Computed values

compound & symmetry & system & method & workfunction [eV] \\
\hline
Ti5VC6 & C2/m & (10-1) surface & DFT-r2SCAN & 4.29 \\
tetragonal Ca2Eu2In2N(100) surface & No. 141 & - & DFT-r2SCAN & 3.05 \\
BaCd11 & I41/amd & (101) surface & DFT-r2SCAN & 3.57 \\
orthorhombic HfFeAl(011) surface & No. 63 & - & DFT-r2SCAN & 3.82 \\
Pr3Cu4Sn4 & Immm & (114) surface & DFT-r2SCAN & 3.81 \\
ZrNbN & P4/nmm & (001) surface & DFT-r2SCAN & 2.96 \\
tetragonal Co2Al3(001) surface & No. 139 & - & DFT-r2SCAN & 3.43 \\
TiV4W & C2/m & (011) surface & DFT-r2SCAN & 3.73 \\
orthorhombic LaPO(021) surface & No. 63 & - & DFT-r2SCAN & 3.87 \\
orthorhombic CaMgPt2P2(100) surface & No. 26 & - & DFT-r2SCAN & 2.15 \\
hexagonal Zr5Sn4(10-11) surface & No. 193 & - & DFT-r2SCAN & 3.91 \\
monoclinic Ta7S12(001) surface & No. 12 & - & r2SCAN+rVV10 & 6.04 \\
YMnSi2 & Cmcm & (010) surface & r2SCAN+rVV10 & 4.95 \\
tetragonal Pd8Al(411) surface & No. 139 & - & DFT-r2SCAN & 4.89 \\
orthorhombic Ca2AgAu2(011) surface & No. 71 & - & DFT-r2SCAN & 2.91 \\
orthorhombic Ni5Si2(011) surface & No. 66 & spin polarization neglected & DFT-r2SCAN & 4.75 \\